Simulation summary

[r²SCAN] LuCo4B (P6/mmm) (remark: the magnetic order is undecided): site magnetic moment (max.) = 1.92 Bohr magnetons, saturation magnetization = 0.74 T, spin polarization ratio at the Fermi energy (absolute value) = 32 %; vs experiment: saturation moment per atom = 0.357 μB
[HSE06] NaZnAs (#216): theoretical minimum vertical gap between the valence and conduction bands = 0.77 eV
[r²SCAN] Hf4RuOs3 (#139): volume per atom = 17.0 Å³ per atom
[GGA-PBE] YPt2B (P6222): D_calc = 12.33 g/cm3, energy above the lowest-energy combination of other phases = -78 meV/atom, energy of cohesion = 6.39 eV/atom, electronic DOS g(E_F) = 0.22 per eV per atom
[r²SCAN] LaPt3Be2 (#191): volume per atom = 15.7 Å³ per atom
[GGA-PBE] filled skutterudite NaFe4Sb12: formation energy = -0.07 eV/atom
[r2SCAN+D3] Hg3Te2I2 (#199): D_calc = 7.33 g/cm3, energy above the lowest-energy combination of other phases = -44 meV/atom; vs experiment: Hg3Te2I2 (monoclinic, C2/c): density = 7.508 g/cm³ (calculated from X-ray cell)
[r²SCAN] LaMnFeGe2 (#119): total magnetic moment per atom = 0.00 μB per atom
[r²SCAN] Li2BeP4O12 (#114): D_calc = 2.58 g/cm3, energy above the lowest-energy combination of other phases = 40 meV/atom, energy of cohesion = 5.31 eV/atom
[GGA-PBE] BeB5P3 (#215): total magnetic moment per atom = 0.00 μB per atom
[r²SCAN] Ti2SnSb3 (#63): D_calc = 7.39 g/cm3, energy above the lowest-energy combination of other phases = 34 meV/atom, energy of cohesion = 3.74 eV/atom, electronic DOS g(E_F) = 0.61 per eV per atom
[r2SCAN+rVV10] SnTaSe2 (#194): volume per atom = 23.2 Å³ per atom
[r²SCAN] Rb2LiRhI6 (Fm-3m): volume per atom = 37.0 Å³ per atom
[r²SCAN] Be6B2O9 (#4): elastic shear modulus = 162 GPa, modulus of elasticity in tension = 391 GPa
[r2SCAN+D4] S2O3Br3 (#1): total magnetic moment per atom = 0.00 μB per atom
[r²SCAN] Al2AsTe (P63/mmc): volume per atom = 27.8 Å³ per atom
[r2SCAN+rVV10] HgAuSBr (#62): D_calc = 7.39 g/cm3, energy above the lowest-energy combination of other phases = 70 meV/atom, energy of cohesion = 2.51 eV/atom
[r2SCAN+rVV10] Rb4PdBr2 (#123): volume per atom = 39.6 Å³ per atom
[GGA-PBE] Tl3AsO4 (P63): total magnetic moment per atom = 0.00 μB per atom
[r²SCAN] CaMg3CdTe5 (#160): formation energy = -1.06 eV/atom
[r²SCAN] Zr2BS MAX phase, spin polarization neglected: D_calc = 5.65 g/cm3, energy of cohesion = 6.51 eV/atom, electronic DOS g(E_F) = 0.40 per eV per atom
[DD-r2SCANH with spin-orbit coupling] Rb2Sr(O2)2 (#72): theoretical E_g = 5.82 eV
[r²SCAN] LiPF6 (#146): D_calc = 3.04 g/cm3, energy above the lowest-energy combination of other phases = 11 meV/atom, energy of cohesion = 4.23 eV/atom; vs experiment: LiPF6 (R-3): density = 2.84 g/cm³
[an optimally tuned hybrid (PBE-based, with a spin-orbit correction)] SrBeF4 (I41/a): theoretical lowest direct band gap minus fundamental band gap from the optimally tuned hybrid = 0.04 eV